First-principles data

A free-standing 1.24 nm diameter [110] nanowire of Ir [Fm-3m] (23 atoms per repeat, 300 K, current along the wire) was studied in RPBE on rescaled r²SCAN geometries (remark: not checked against measurements; functionals differ widely on its moments; its moments gain little, and may vanish with more k-points), where its conductance in the ballistic limit equals 26.7 G₀, its conductance per unit cross-section in the ballistic limit equals 1.68 ×10¹⁵ S/m², its ballistic conductance per area normalized to the bulk value equals 0.844 and its conductivity normalised by its bulk value at the same constant τ equals 0.511.

A free-standing 0.43 nm diameter [100] nanowire of Rh [Fm-3m] (4 atoms per repeat, 300 K, current along the wire) was studied in PBEsol on rescaled r²SCAN geometries (remark: not checked against measurements), where its conductance in the ballistic limit equals 4.37 G₀, its conductance per unit cross-section in the ballistic limit equals 2.37 ×10¹⁵ S/m², its ballistic conductance per area normalized to the bulk value equals 0.991, its conductivity normalised by its bulk value at the same constant τ equals 0.404 and its G↑/(G↑ + G↓) in the ballistic limit (↑ = majority spin) equals 31 %.

Within RPBE on rescaled r²SCAN geometries, a freestanding [100]-oriented nanowire, 0.49 nm in diameter, of TaP (tantalum phosphide) [No. 109] (periodic Ta$_{2}$P$_{2}$ cell of 4 atoms, current parallel to the wire, at 300 K) (remark: not checked against measurements; gapped, so only thermal carriers conduct and the value is very unsure) is found to have a conductance in the ballistic limit of 0.150 G₀, a conductance per unit cross-section in the ballistic limit of 0.0606 ×10¹⁵ S/m², a ballistic conductance per area normalized to the bulk value of 1.20 and a conductivity normalised by its bulk value at the same constant τ of 0.391.

Within DFT (r2SCAN), a freestanding [2$\bar{1}$$\bar{1}$0]-oriented nanowire, 0.46 nm in diameter, of VSi$_{2}$ (vanadium disilicide) [No. 180] (periodic V$_{2}$Si$_{4}$ cell of 6 atoms, current parallel to the wire, at 300 K) (remark: not checked against measurements; magnetic here, unlike the bulk, perhaps spuriously; its moments gain little, and may vanish with more k-points; gapped, so only thermal carriers conduct and the value is very unsure) is found to have a conductance in the ballistic limit of 0.000 G₀, a conductance per unit cross-section in the ballistic limit of 0.000 ×10¹⁵ S/m², a ballistic conductance per area normalized to the bulk value of 0.000 and a conductivity normalised by its bulk value at the same constant τ of 0.000.

Within DFT (r2SCAN), a freestanding [110]-oriented nanowire, 1.34 nm in diameter, of NiSi$_{2}$ (nickel disilicide) [No. 225] (periodic Ni$_{14}$Si$_{27}$ cell of 41 atoms, current parallel to the wire, at 300 K) (remark: not checked against measurements) is found to have a conductance in the ballistic limit of 7.95 G₀, a conductance per unit cross-section in the ballistic limit of 0.440 ×10¹⁵ S/m², a ballistic conductance per area normalized to the bulk value of 0.798 and a conductivity normalised by its bulk value at the same constant τ of 0.767.

Within DFT (r2SCAN), a freestanding [100]-oriented nanowire, 0.44 nm in diameter, of IrSi (iridium monosilicide) [No. 62] (periodic Ir$_{3}$Si$_{3}$ cell of 6 atoms, current parallel to the wire, at 300 K) (remark: not checked against measurements; partly reconstructed from the ideal cut; magnetic here, unlike the bulk, perhaps spuriously; gapped, so only thermal carriers conduct and the value is very unsure) is found to have a conductance in the ballistic limit of 0.0015 G₀, a conductance per unit cross-section in the ballistic limit of 0.0008 ×10¹⁵ S/m², a ballistic conductance per area normalized to the bulk value of 0.0041 and a conductivity normalised by its bulk value at the same constant τ of 0.0028.

A freestanding [100]-oriented nanowire, 0.44 nm in diameter, of Mo (molybdenum) [No. 229] (longitudinal transport at 300 K, 3 atoms per period) was studied in PBEsol on rescaled r²SCAN geometries (remark: not checked against measurements; partly reconstructed from the ideal cut), where its ballistic conductance at -0.2 eV relative to the Fermi level equals 1.21 G₀, its ballistic conductance at -0.1 eV relative to the Fermi level equals 1.72 G₀, its ballistic conductance at +0.1 eV relative to the Fermi level equals 1.62 G₀ and its ballistic conductance at +0.2 eV relative to the Fermi level equals 1.93 G₀.

Within DFT (r2SCAN), a freestanding [100]-oriented nanowire, 0.46 nm in diameter, of Al$_{3}$Ti (titanium trialuminide) [No. 139] (D022 structure, 4 atoms per repeat, as Al3Ti, 300 K, current along the wire) (remark: not checked against measurements; magnetic here, unlike the bulk, perhaps spuriously; functionals differ widely on its moments; another spin state competes; gapped, so only thermal carriers conduct and the value is very unsure) is found to have a conductance in the ballistic limit of 0.0161 G₀, a conductance per unit cross-section in the ballistic limit of 0.0076 ×10¹⁵ S/m², a ballistic conductance per area normalized to the bulk value of 0.0139 and a conductivity normalised by its bulk value at the same constant τ of 0.0041.

Within RPBE on rescaled r²SCAN geometries, a freestanding [111]-oriented nanowire, 0.93 nm in diameter, of Al$_{3}$Sc (scandium trialuminide) [No. 221] (periodic Al$_{21}$Sc$_{7}$ cell of 28 atoms, current parallel to the wire, at 300 K) (remark: not checked against measurements; the k-mesh may miscount a channel; run without spin, though it may be magnetic) is found to have a conductance in the ballistic limit of 2.43 G₀, a conductance per unit cross-section in the ballistic limit of 0.272 ×10¹⁵ S/m², a ballistic conductance per area normalized to the bulk value of 0.508 and a conductivity normalised by its bulk value at the same constant τ of 0.156.

A freestanding [100]-oriented nanowire, 0.48 nm in diameter, of RhAl (rhodium aluminide) [No. 221] (periodic Al$_{2}$Rh$_{2}$ cell of 4 atoms, current parallel to the wire, at 300 K) was studied in RPBE on rescaled r²SCAN geometries (remark: not checked against measurements), where its conductance in the ballistic limit equals 2.03 G₀, its conductance per unit cross-section in the ballistic limit equals 0.863 ×10¹⁵ S/m², its ballistic conductance per area normalized to the bulk value equals 1.80, its conductivity normalised by its bulk value at the same constant τ equals 1.58 and its G↑/(G↑ + G↓) in the ballistic limit (↑ = majority spin) equals 49 %.

Within RPBE on rescaled r²SCAN geometries, a freestanding [010]-oriented nanowire, 1.28 nm in diameter, of NiSi (nickel monosilicide) [No. 62] (periodic Ni$_{18}$Si$_{18}$ cell of 36 atoms, current parallel to the wire, at 300 K) (remark: not checked against measurements) is found to have a ballistic conductance at -0.2 eV relative to the Fermi level of 8.20 G₀, a ballistic conductance at -0.1 eV relative to the Fermi level of 8.41 G₀, a ballistic conductance at +0.1 eV relative to the Fermi level of 7.63 G₀ and a ballistic conductance at +0.2 eV relative to the Fermi level of 8.16 G₀.

Within PBEsol on rescaled r²SCAN geometries, a freestanding [111]-oriented nanowire, 0.99 nm in diameter, of Cu (copper) [No. 225] (longitudinal transport at 300 K, 42 atoms per period) (remark: not checked against measurements) is found to have a conductance in the ballistic limit of 8.35 G₀, a conductance per unit cross-section in the ballistic limit of 0.840 ×10¹⁵ S/m², a ballistic conductance per area normalized to the bulk value of 0.747 and a conductivity normalised by its bulk value at the same constant τ of 0.531.

A freestanding [100]-oriented nanowire, 0.63 nm in diameter, of Pt (platinum) [No. 225] (longitudinal transport at 300 K, 8 atoms per period) was studied in RPBE on rescaled PBEsol geometries (remark: not checked against measurements), where its conductance in the ballistic limit equals 3.28 G₀, its conductance per unit cross-section in the ballistic limit equals 0.798 ×10¹⁵ S/m², its ballistic conductance per area normalized to the bulk value equals 0.388 and its conductivity normalised by its bulk value at the same constant τ equals 0.212.

A free-standing 0.78 nm diameter [100] nanowire of CoAl [Pm-3m] (12 atoms per repeat, as Al6Co6, 300 K, current along the wire) was studied in RPBE on rescaled PBEsol geometries (remark: not checked against measurements), where its conductance in the ballistic limit equals 6.93 G₀, its conductance per unit cross-section in the ballistic limit equals 1.08 ×10¹⁵ S/m², its ballistic conductance per area normalized to the bulk value equals 2.32 and its conductivity normalised by its bulk value at the same constant τ equals 1.80.

A free-standing 0.56 nm diameter [111] nanowire of RuSi [Pm-3m] (10 atoms per repeat, as Ru5Si5, 300 K, current along the wire) was studied in RPBE on rescaled r²SCAN geometries (remark: not checked against measurements; very sensitive to the Fermi level), where its ballistic conductance at -0.2 eV relative to the Fermi level equals 1.45 G₀, its ballistic conductance at -0.1 eV relative to the Fermi level equals 1.11 G₀, its ballistic conductance at +0.1 eV relative to the Fermi level equals 2.46 G₀ and its ballistic conductance at +0.2 eV relative to the Fermi level equals 2.94 G₀.

Within DFT (r2SCAN), a freestanding [2$\bar{1}$$\bar{1}$0]-oriented nanowire, 0.48 nm in diameter, of MoP (molybdenum phosphide) [No. 187] (periodic Mo$_{2}$P$_{2}$ cell of 4 atoms, current parallel to the wire, at 300 K) (remark: not checked against measurements; another spin state competes) is found to have a conductance in the ballistic limit of 2.01 G₀, a conductance per unit cross-section in the ballistic limit of 0.875 ×10¹⁵ S/m², a ballistic conductance per area normalized to the bulk value of 1.46 and a conductivity normalised by its bulk value at the same constant τ of 0.732.

A freestanding [110]-oriented nanowire, 1.21 nm in diameter, of AlIr [No. 221] (periodic Al$_{18}$Ir$_{18}$ cell of 36 atoms, current parallel to the wire, at 300 K) was studied in PBEsol + non-self-consistent spin-orbit coupling on rescaled r²SCAN geometries (remark: not checked against measurements; functionals differ widely on its moments), where its conductance in the ballistic limit equals 6.51 G₀, its conductance per unit cross-section in the ballistic limit equals 0.443 ×10¹⁵ S/m², its ballistic conductance per area normalized to the bulk value equals 1.45 and its conductivity normalised by its bulk value at the same constant τ equals 0.498.

Within RPBE on rescaled r²SCAN geometries, a freestanding [110]-oriented nanowire, 0.8 nm in diameter, of AlPt [No. 198] (periodic Al$_{12}$Pt$_{12}$ cell of 24 atoms, current parallel to the wire, at 300 K) (remark: not checked against measurements) is found to have a ballistic conductance at -0.2 eV relative to the Fermi level of 3.27 G₀, a ballistic conductance at -0.1 eV relative to the Fermi level of 2.41 G₀, a ballistic conductance at +0.1 eV relative to the Fermi level of 2.26 G₀ and a ballistic conductance at +0.2 eV relative to the Fermi level of 2.68 G₀.

Within PBEsol + non-self-consistent spin-orbit coupling on rescaled r²SCAN geometries, a freestanding [110]-oriented nanowire, 0.83 nm in diameter, of Nb (niobium) [No. 229] (longitudinal transport at 300 K, 14 atoms per period) (remark: not checked against measurements; functionals differ widely on its moments; run without spin, though it may be magnetic) is found to have a conductance in the ballistic limit of 5.68 G₀, a conductance per unit cross-section in the ballistic limit of 0.824 ×10¹⁵ S/m², a ballistic conductance per area normalized to the bulk value of 0.431 and a conductivity normalised by its bulk value at the same constant τ of 0.245.

A freestanding [100]-oriented nanowire, 1.65 nm in diameter, of WSi$_{2}$ (tungsten disilicide) [No. 139] (periodic W$_{17}$Si$_{34}$ cell of 51 atoms, current parallel to the wire, at 300 K) was studied in DFT (r2SCAN) (remark: not checked against measurements; magnetic here, unlike the bulk, perhaps spuriously; functionals differ widely on its moments; the k-mesh may miscount a channel), where its ballistic conductance at -0.2 eV relative to the Fermi level equals 9.16 G₀, its ballistic conductance at -0.1 eV relative to the Fermi level equals 9.23 G₀, its ballistic conductance at +0.1 eV relative to the Fermi level equals 8.75 G₀ and its ballistic conductance at +0.2 eV relative to the Fermi level equals 7.31 G₀.

Within PBEsol + non-self-consistent spin-orbit coupling on rescaled r²SCAN geometries, a free-standing 0.55 nm diameter [10-10] nanowire of Os [P63/mmc] (8 atoms per repeat, 300 K, current along the wire) (remark: not checked against measurements; functionals differ widely on its moments; its moments gain little, and may vanish with more k-points) is found to have a conductance in the ballistic limit of 4.12 G₀, a conductance per unit cross-section in the ballistic limit of 1.36 ×10¹⁵ S/m², a ballistic conductance per area normalized to the bulk value of 1.24 and a conductivity normalised by its bulk value at the same constant τ of 0.611.

Within PBEsol on rescaled r²SCAN geometries, a freestanding [110]-oriented nanowire, 0.95 nm in diameter, of CuAl$_{2}$ (copper dialuminide) [No. 140] (periodic Al$_{28}$Cu$_{14}$ cell of 42 atoms, current parallel to the wire, at 300 K) (remark: not checked against measurements) is found to have a conductance in the ballistic limit of 4.06 G₀, a conductance per unit cross-section in the ballistic limit of 0.440 ×10¹⁵ S/m², a ballistic conductance per area normalized to the bulk value of 0.490 and a conductivity normalised by its bulk value at the same constant τ of 0.196.

A free-standing 1.03 nm diameter [100] nanowire of Al [Fm-3m] (21 atoms per repeat, 300 K, current along the wire) was studied in RPBE on rescaled r²SCAN geometries (remark: not checked against measurements), where its ballistic conductance at -0.2 eV relative to the Fermi level equals 17.5 G₀, its ballistic conductance at -0.1 eV relative to the Fermi level equals 17.0 G₀, its ballistic conductance at +0.1 eV relative to the Fermi level equals 14.9 G₀ and its ballistic conductance at +0.2 eV relative to the Fermi level equals 14.5 G₀.

A freestanding [10$\bar{1}$0]-oriented nanowire, 0.46 nm in diameter, of WC (tungsten carbide) [No. 187] (periodic W$_{4}$C$_{4}$ cell of 8 atoms, current parallel to the wire, at 300 K) was studied in DFT (r2SCAN) (remark: not checked against measurements; partly reconstructed from the ideal cut), where its ballistic conductance at -0.2 eV relative to the Fermi level equals 0.0363 G₀, its ballistic conductance at -0.1 eV relative to the Fermi level equals 0.0008 G₀, its ballistic conductance at +0.1 eV relative to the Fermi level equals 0.0010 G₀ and its ballistic conductance at +0.2 eV relative to the Fermi level equals 0.0474 G₀.

A freestanding [2$\bar{1}$$\bar{1}$0]-oriented nanowire, 0.61 nm in diameter, of Co (cobalt) [No. 194] (longitudinal transport at 300 K, 7 atoms per period) was studied in DFT (PBEsol) (remark: not checked against measurements; a lower magnetic state may have been missed), where its ballistic conductance at -0.2 eV relative to the Fermi level equals 6.12 G₀, its ballistic conductance at -0.1 eV relative to the Fermi level equals 6.69 G₀, its ballistic conductance at +0.1 eV relative to the Fermi level equals 6.77 G₀ and its ballistic conductance at +0.2 eV relative to the Fermi level equals 6.42 G₀.

Within RPBE on rescaled r²SCAN geometries, a free-standing 0.59 nm diameter [111] nanowire of CoSi [P213] (20 atoms per repeat, as Co10Si10, 300 K, current along the wire) (remark: not checked against measurements; a lower magnetic state may have been missed) is found to have a conductance in the ballistic limit of 2.63 G₀, a conductance per unit cross-section in the ballistic limit of 0.713 ×10¹⁵ S/m², a ballistic conductance per area normalized to the bulk value of 9.25, a conductivity normalised by its bulk value at the same constant τ of 9.81 and a G↑/(G↑ + G↓) in the ballistic limit (↑ = majority spin) of 53 %.

Within PBEsol on rescaled r²SCAN geometries, a freestanding [110]-oriented nanowire, 0.63 nm in diameter, of Ta (tantalum) [No. 229] (longitudinal transport at 300 K, 8 atoms per period) (remark: not checked against measurements; functionals differ widely on its moments; its moments gain little, and may vanish with more k-points) is found to have a ballistic conductance at -0.2 eV relative to the Fermi level of 5.98 G₀, a ballistic conductance at -0.1 eV relative to the Fermi level of 5.57 G₀, a ballistic conductance at +0.1 eV relative to the Fermi level of 5.56 G₀ and a ballistic conductance at +0.2 eV relative to the Fermi level of 5.52 G₀.

Within PBEsol on rescaled r²SCAN geometries, a freestanding [100]-oriented nanowire, 1.55 nm in diameter, of Ag (silver) [No. 225] (longitudinal transport at 300 K, 45 atoms per period) (remark: not checked against measurements) is found to have a conductance in the ballistic limit of 18.2 G₀, a conductance per unit cross-section in the ballistic limit of 0.764 ×10¹⁵ S/m², a ballistic conductance per area normalized to the bulk value of 0.878 and a conductivity normalised by its bulk value at the same constant τ of 0.709.

A freestanding [001]-oriented nanowire, 0.76 nm in diameter, of PtSi (platinum silicide) [No. 62] (periodic Pt$_{9}$Si$_{9}$ cell of 18 atoms, current parallel to the wire, at 300 K) was studied in RPBE on rescaled r²SCAN geometries (remark: not checked against measurements; partly reconstructed from the ideal cut; gapped, so only thermal carriers conduct and the value is very unsure), where its conductance in the ballistic limit equals 1.04 G₀, its conductance per unit cross-section in the ballistic limit equals 0.173 ×10¹⁵ S/m², its ballistic conductance per area normalized to the bulk value equals 0.450 and its conductivity normalised by its bulk value at the same constant τ equals 0.275.

Within RPBE on rescaled r²SCAN geometries, a freestanding [100]-oriented nanowire, 2.14 nm in diameter, of NiAl (nickel monoaluminide) [No. 221] (periodic Al$_{44}$Ni$_{44}$ cell of 88 atoms, current parallel to the wire, at 300 K) (remark: not checked against measurements; the k-mesh may miscount a channel) is found to have a ballistic conductance at -0.2 eV relative to the Fermi level of 37.9 G₀, a ballistic conductance at -0.1 eV relative to the Fermi level of 41.4 G₀, a ballistic conductance at +0.1 eV relative to the Fermi level of 39.6 G₀ and a ballistic conductance at +0.2 eV relative to the Fermi level of 39.4 G₀.

A freestanding [10$\bar{1}$0]-oriented nanowire, 1.23 nm in diameter, of TaN (tantalum nitride) [No. 187] (periodic Ta$_{28}$N$_{28}$ cell of 56 atoms, current parallel to the wire, at 300 K) was studied in RPBE on rescaled r²SCAN geometries (remark: not checked against measurements; very sensitive to the Fermi level; the k-mesh may miscount a channel), where its conductance in the ballistic limit equals 1.51 G₀, its conductance per unit cross-section in the ballistic limit equals 0.0968 ×10¹⁵ S/m², its ballistic conductance per area normalized to the bulk value equals 2.34, its conductivity normalised by its bulk value at the same constant τ equals 0.653 and its G↑/(G↑ + G↓) in the ballistic limit (↑ = majority spin) equals 70 %.

A freestanding [2$\bar{1}$$\bar{1}$0]-oriented nanowire, 0.8 nm in diameter, of Ru (ruthenium) [No. 194] (longitudinal transport at 300 K, 10 atoms per period) was studied in RPBE on rescaled r²SCAN geometries (remark: not checked against measurements; functionals differ widely on its moments), where its ballistic conductance at -0.2 eV relative to the Fermi level equals 8.20 G₀, its ballistic conductance at -0.1 eV relative to the Fermi level equals 8.10 G₀, its ballistic conductance at +0.1 eV relative to the Fermi level equals 11.3 G₀ and its ballistic conductance at +0.2 eV relative to the Fermi level equals 9.78 G₀.